DFT results

Calculations on Sn replacing Ga near the interface of an amorphous HfO$_{2}$ layer on amorphous InGa$_{3}$Zn$_{2}$O$_{8}$ (0.4 Å from interface 2 in a-InGa$_{3}$Zn$_{2}$O$_{8}$, coordinated by 4 O) with HISS (remark: one site in one model; one charge is only metastable; the glass itself may hold the carrier; the same calculation in HSE06 missed its lab check) yield a defect level (+1/0) above E$_{V}$ of a-InGa$_{3}$Zn$_{2}$O$_{8}$ of 4.08 eV.